DFT results

At the DFT (PBE) level, TiCoAl2 [P4/mmm] shows a density of electronic states g(E) within roughly 0.2 eV on either side of the Fermi level of 0.789 states/eV per atom, a ⟨vF⟩ of 3.084 10⁵ m/s, an intraband plasma frequency ωp (isotropic average) of 4.353 eV, an unscreened plasma energy in the basal plane of 4.272 eV, an ωp ∥ c of 4.511 eV and a ⟨ρλ⟩ (orientational average) of 9.971 10⁻¹⁶ Ω m². At the DFT (PBE) level, LiNbO3-type MnSnO3 (remark: doubtful) shows a density of electronic states g(E) within roughly 0.2 eV on either side of the Fermi level of 0.137 states/eV per atom. At the LAK level, Ag2Ni3Sn2 [Cm] ((010) biaxial strain, ε = -1.5%) shows a density of electronic states g(E) within roughly 0.2 eV on either side of the Fermi level of 0.556 states/eV per atom. According to DFT (PBEsol), HfWO4 [P4/mmm] (uniaxial [001] strain of +0.75%) has a density of electronic states g(E) within roughly 0.2 eV on either side of the Fermi level of 0.732 states/eV per atom, a strain-induced change in total energy of 0.892 meV/atom and a tension-positive uniaxial stress of 3.715 GPa.